{"compound": "(100) anti-Ruddlesden-Popper Ca4P2O surface", "system": "9.0 Å film", "method": "PBE+D3(BJ)", "CBM depth below vacuum [eV]": 2.0}
{"compound": "(001) monoclinic manganese tungstate surface", "space_group": "P2/c", "system": "10.0 Å film", "method": "PBE", "CBM depth below vacuum [eV]": 4.2}
{"compound": "(010) monoclinic Li4SiGeO6 surface", "space_group": "Cm", "system": "4.7 Å film", "method": "PBEsol", "CBM depth below vacuum [eV]": 1.9}
{"compound": "(110) chalcopyrite zinc germanium phosphide surface", "space_group": "I-42d", "system": "7.8 Å film", "method": "LDA", "CBM depth below vacuum [eV]": 4.8, "expt.": "ZnGeP2 (I-42d): electron affinity 3.58 eV"}